First-principles data

formula; system; method; remark; H-O distance at the transition state (a bond that the reaction forms) [Å]; Si-O distance at the transition state (a bond that the reaction forms) [Å]; O-H distance at the transition state (a bond that the reaction breaks) [Å]; Si-O distance at the transition state (a bond that the reaction breaks) [Å]; lower bound on the transition state's imaginary frequency [cm-1]
amorphous SiO2 with 4.1 OH per nm²; reaction O-H* + SiMe3(OMe) → O-SiMe3* + MeOH (first ligand exchange), 1.45 nm² cell; r2SCAN+rVV10; one patch of a glass that a learned potential made; 0.98; 2.12; 1.84; 1.86; 122